Calculated properties

Task: estimate the r2SCAN+rVV10 result for the band of the Si-O stretch of OH bonded to Si (mixed with the bend of OH bonded to Si; motion of the slab's own bonds; the higher in wavenumber of 2 such; 5 modes per cell) at the reacting site before the step B-O-H* + HfCl4 → B-O-HfCl3* + HCl (earlier: BCl3 binds at O-H and loses Cl as HCl, then H2O replaces the grafted group's Cl with OH, releasing HCl (twice)) on SiO₂(101) (α-cristobalite, 4.9 single silanols/nm²) (1.6 nm² cell).
Answer: mean bond distance of the stretching bonds 1.620 Å, Cartesian interatomic force constant along the bond 27.8 eV/Å² and contribution of the assigned motion to the band 51 %

Task: estimate the r2SCAN+rVV10 result for the band of the antisymmetric Mo-Cl stretch of Cl bonded to Hf and Mo (one mode per cell) at the reacting site after the step O-H* + MoOCl4 → O-MoOCl3* + HCl on hydroxylated monoclinic HfO₂(1̄11) slab carrying 2.3 bridging and 2.3 terminal OH groups per square nanometer (1.3 nm² cell) (remark: other bonds also changed, which the equation doesn't show; the product may have lower forms).
Answer: mean bond distance of the stretching bonds 2.359 Å and Cartesian interatomic force constant along the bond 8.5 eV/Å²

Task: estimate the r2SCAN+rVV10 result for the band of the Hf-N stretch of N bonded to two C, Hf and Ir (mixed with the skeletal bend at N bonded to two C, Hf and Ir; one mode per cell) at the reacting site after the step Hf(NMe2)4 → Hf(NMe2)3* + NMe2* on bare Ir(111) surface (1.0 nm² cell) (remark: the product may have lower forms).
Answer: mean bond distance of the stretching bonds 2.128 Å, Cartesian interatomic force constant along the bond 12.0 eV/Å² and contribution of the assigned motion to the band 31 %

Task: estimate the rev-vdW-DF2 result for the band of the antisymmetric C-H stretch of CH3 bonded to Al (4 modes per cell) at the reacting site before the step O-H* + O-AlMe2* → (O)2AlMe* + CH4 (earlier: AlMe3 monomer binds at O-H and loses Me as CH4) on amorphous InGaZnO₄ with 6.9 OH/nm² (1.2 nm² cell) (remark: one small patch, and a learned potential made the glass).
Answer: mean bond distance of the stretching bonds 1.105 Å

Task: estimate the rev-vdW-DF2 result for the band of the symmetric N-H stretch of NH2 bonded to Si (one mode per cell) at the reacting site after the step N-H* + Hf(NMe2)4 → N-Hf(NMe2)3* + HNMe2 on NH₂/NH-terminated β-Si₃N₄(101̄0) (4.5 NH₂ nm⁻², 4.5 NH nm⁻²) (1.3 nm² cell) (remark: the product may have lower forms).
Answer: mean bond distance of the stretching bonds 1.020 Å

Q: What does GGA-PBEsol give for the band of the symmetric N-H stretch of NH2 bonded to two Ru (one mode per cell) at the reacting site before the step NH2* → NH* + H* (earlier: NH2 is adsorbed alone) on bare Ru(0001) (1.0 nm² cell)?
A: The mean bond distance of the stretching bonds is 1.027 Å.

Task: estimate the GGA-PBEsol result for the band of the antisymmetric C-H stretch of CH3 bonded to O (mixed with the symmetric C-H stretch of CH3 bonded to C; 2 modes per cell) at the reacting site after the step Si-H* + Hf(MeCp)2Me(OMe) → Si-Hf(MeCp)2(OMe)* + CH4 on Si(100)-(2×1)-H phase with all dimers doubly occupied as H–Si–Si–H (1.2 nm² cell) (remark: the product may have lower forms).
Answer: mean bond distance of the stretching bonds 1.109 Å

Q: What does rev-vdW-DF2 give for the band of the antisymmetric C-H stretch of CH3 bonded to N (2 modes per cell) at the reacting site before the step NMe2* → NMe* + CH3* (earlier: NMe2 is adsorbed alone) on bare Mo(110) surface (1.1 nm² cell)?
A: The mean bond distance of the stretching bonds is 1.107 Å.